First-principles data

Formula & Symmetry & Functional & Result \\
\hline
La5Y3Sb8 & R-3m & r2SCAN+rVV10 & bulk modulus 60 GPa \\
K$_3$PuS$_6$Sc$_2$ & C2/m, #12 & r2SCAN shifted to the HSE06 gap & refractive index at 589 nm (nearly perpendicular to the ab plane) 2.13; refractive index at 589 nm (at 3° from a) 2.37; refractive index at 589 nm (along b) 2.38 \\
Sr2N2Br & C2/c & r²SCAN & mean electron effective mass 0.98 electron masses \\
Co$_5$CuLi$_4$O$_{12}$ & C2/m, #12 & HSE & computed least direct gap 1.05 eV \\
C$_{20}$H$_{28}$CuN$_{10}$O$_8$ & P$\bar{1}$, #2 & r2SCAN+rVV10 & elastic constant (C45) -1.1 GPa; elastic constant (C46) -1.9 GPa; elastic constant (C56) -1.4 GPa \\
Mn$_6$V$_5$W & Cmmm, #65 & r²SCAN & states at the Fermi level 0.68 per eV per atom \\
BrO$_2$STl & Pmmn, #59 & r2SCAN+rVV10 & field gradient Vzz (Tl) 7.75 ×10²¹ V/m²; field gradient's asymmetry (Tl) 0.94; field gradient Vzz (S) -16.9 ×10²¹ V/m²; field gradient's asymmetry (S) 0.52; quadrupole coupling size (S) 28.3 MHz; highest NQR line (S) 14.8 MHz \\
Al$_6$Ga$_{12}$Mg & R$\bar{3}$m, #166 & r²SCAN & permittivity at 633 nm (ε1) -39; permittivity at 633 nm (ε2) 26 \\
BrPo$_3$ & P$\bar{1}$, #2 & r2SCAN+rVV10 & states at the Fermi level per eV per atom of its element (Po 6p) 0.044; states at the Fermi level per eV per atom of its element (Br 4p) 0.008 \\
CoO$_6$PtTe & P4$_2$nm, #102 & r2SCAN+U & elastic constant (C11) 250 GPa; elastic constant (C12) 199 GPa; elastic constant (C13) 144 GPa; elastic constant (C33) 453 GPa; elastic constant (C44) 95.3 GPa; elastic constant (C66) 194 GPa \\
AuMgP & P3m1, #156 & r²SCAN & elastic constant (C11) 118 GPa; elastic constant (C12) 75.5 GPa; elastic constant (C13) 29.1 GPa; elastic constant (C33) 170 GPa; elastic constant (C44) 7.2 GPa; elastic constant (C14) 1.1 GPa \\
Ag$_5$Ba$_2$Zn$_5$ & Amm2, #38 & r²SCAN & elastic constant (C11) 85.0 GPa; elastic constant (C12) 38.3 GPa; elastic constant (C13) 47.8 GPa; elastic constant (C22) 80.9 GPa; elastic constant (C23) 40.8 GPa; elastic constant (C33) 85.5 GPa \\